tetragonal K4U3TiO12 in #139 / r2SCAN+U / E_form -3.0 eV per atom
cubic Cs2GeF6 (cesium hexafluorogermanate) in #225 / DFT-r2SCAN / E_form -3.0 eV per atom
orthorhombic RbAgS4 in #19 / r2SCAN+rVV10 / E_form -0.5 eV per atom
rhombohedral Ag7NiF12 in #148 / r2SCAN+U / E_form -1.3 eV per atom
orthorhombic VCrMn3 in #63 / DFT-r2SCAN / E_form -0.1 eV per atom
double perovskite Sr2InNbO6 in #14 / DFT-r2SCAN / E_form -2.9 eV per atom
tetragonal ZrCrPt14 in #123 / DFT-r2SCAN / E_form -0.4 eV per atom
triclinic C23H16S in #2 / r2SCAN+rVV10 / E_form 0.0 eV per atom